Within rev-vdW-DF2, O-precovered Rh(211) (5.6 O per nm²) with adsorbed CCHCH<sub>2</sub>CCCHCHC (1.07 nm² of surface per periodic cell) (remark: the surface itself rearranges; the layer rearranges into a higher form than its reference, and a lower one may exist; the search may have missed a lower arrangement of the layer) is found to have a net Bader charge on the adsorbate of -0.75 e, a work function change on adsorption of -0.78 eV and a highest harmonic wavenumber of the adsorbate of 3055 cm-1.
SiH<sub>2</sub>Cl<sub>2</sub> adsorbed on silicon-terminated PtSi(011) (lattice axes b < a < c) with a precoverage of 17.7 Pt per nm² (1.58 nm² of surface per periodic cell) was studied in rev-vdW-DF2 (remark: an adsorbed state may be short-lived; it may split as it lands), where its net Bader charge on the adsorbate equals 0.08 e, its work function change on adsorption equals -0.46 eV and its highest harmonic wavenumber of the adsorbate equals 2197 cm-1.
Within rev-vdW-DF2, Zr(cyclo[CCHCHCHCH])Cl3 adsorbed on Al-terminated D023-ZrAl3(110) is found to have a net Bader charge on the adsorbate of -2.10 e, a work function change on adsorption (one adsorbate per 1.47 nm²) of -0.22 eV and a highest harmonic wavenumber of the adsorbate of 3142 cm-1.
Within rev-vdW-DF2, Al(C2H5) adsorbed on Al/Cu-terminated θ-CuAl2(101) is found to have a net Bader charge on the adsorbate of 0.45 e, a work function change on adsorption (one adsorbate per 1.41 nm²) of -0.13 eV and a highest harmonic wavenumber of the adsorbate of 2983 cm-1.
Within r2SCAN+rVV10, ZnEt2 adsorbed on bare α-Al2O3(1-102) (molecularly adsorbed at 0.82 per nm²) is found to have a net Bader charge on the adsorbate of -0.08 e and a vacuum level shift on adsorption of -0.31 eV.
Within r2SCAN+rVV10, CF<sub>2</sub> on 1 ML H-capped Ge(110) (one H atop each top Ge) (molecularly adsorbed at 0.74 per nm²) (remark: at best metastable, as a reacted form is lower in r2SCAN+rVV10) is found to have a net Bader charge on the adsorbate of -0.19 e and a vacuum level shift on adsorption of 0.31 eV.
SiH<sub>3</sub>SiH<sub>2</sub>SiH<sub>2</sub> adsorbed on Si-terminated TaSi<sub>2</sub>(10-12) precovered with 9.2 Cl per nm² (1.53 nm² of surface per periodic cell) was studied in rev-vdW-DF2 (remark: the surface itself rearranges; the layer rearranges into a higher form than its reference, and a lower one may exist; the layer has a lower arrangement that the search missed; may include a further rebuilding of the surface; the layer is metastable), where its net Bader charge on the adsorbate equals -0.03 e, its work function change on adsorption equals -0.29 eV and its highest harmonic wavenumber of the adsorbate equals 2193 cm-1.
Al(N(CH3)2) adsorbed on Al-terminated Ni2Al3(10-11) was studied in rev-vdW-DF2, where its net Bader charge on the adsorbate equals -0.54 e, its work function change on adsorption (one adsorbate per 1.21 nm²) equals -0.28 eV and its highest harmonic wavenumber of the adsorbate equals 2994 cm-1.
Within rev-vdW-DF2, the Ir(C<sub>2</sub>H<sub>4</sub>)<sub>2</sub>(acac) adsorbate on Ir(211) in the presence of 7.7 pre-adsorbed CO per nm² (1.82 nm² cell, acac: acetylacetonate) is found to have a net Bader charge on the adsorbate of 0.53 e, a work function change on adsorption of -1.06 eV and a highest harmonic wavenumber of the adsorbate of 3172 cm-1.
a CH<sub>3</sub>CHCH<sub>2</sub>N(CH<sub>3</sub>)CH<sub>3</sub> surface species on NiSi(010) with Ni and Si in the outermost layer (axis lengths b < a < c) was studied in rev-vdW-DF2, where its net Bader charge on the adsorbate equals -0.69 e, its work function change on adsorption (one adsorbate per 1.16 nm²) equals -1.24 eV and its highest harmonic wavenumber of the adsorbate equals 3029 cm-1.
octafluorocyclobutane adsorbed on fluorinated anatase TiO2(101), with 5.2 terminal F and 5.2 bridging F per nm² (molecularly adsorbed at 0.86 per nm²) was studied in r2SCAN+rVV10, where its net Bader charge on the adsorbate equals 0.00 e and its vacuum level shift on adsorption equals -0.06 eV.
Mo(C6H6)2 adsorbed on bare Co(0001) (coverage 1.19 per nm², intact) was studied in r2SCAN+rVV10 (remark: partly dissociated, with a bond stretched by over 18%), where its net Bader charge on the adsorbate equals -0.55 e and its magnitude of the adsorbate's Hirshfeld spin moment equals 0.15 μB.